| compound | space group | case | method | remark | result |
|---|---|---|---|---|---|
| rhombohedral Ag2Cu7(11-20) surface | R-3 | 9.1 Å film | LDA | doubtful: it includes the strain energy of another functional's geometry | surface formation energy 1.63 J/m^2 |
| tetragonal YTi2Co2 | I4/mmm | Cu substituting for Co, 1 in 10 | HSE06 | - | N(E) within ~0.4 eV of E_F 0.596 states/eV per atom |
| tetragonal HfGe2BiO8(100) surface | I-4m2 | 3.4 Å film | HSEsol | doubtful: it includes the strain energy of another functional's geometry | surface formation energy 0.89 J/m^2 |
| monoclinic ordered Cd0.6Zn0.4S0.6Te0.4 | Cm | Ga substituting for Cd (site 3 of 3), 1 in 9 | SOGGA | doubtful: the moment doesn't fit the electron count, so bands are partly filled on this k-mesh | total spin moment m_s of the cell 0.556 μB; max. atomic spin moment m_s 0.103 μB |
| monoclinic KNaZnCdBiSb | Cm | - | r2SCAN | - | average distance between Zn and its 7 nearest neighbours 3.157 Å |
| cubic V3Mo | Fm-3m | - | MGGAC | - | N(E) within ~0.2 eV of E_F 1.407 states/eV per atom; average v_F 4.206 10⁵ m/s |
| CoCu4 | - | (0001)-oriented slab, about 10 Å thick ({111} on the underlying cubic axes), with Ru for the outermost Cu | rVV10+SOC | - | WF 5.67 eV |
| Ni2SeTe2 | P-1 | (001) surface, 14.9 Å film | HSE06 | - | WF 4.90 eV |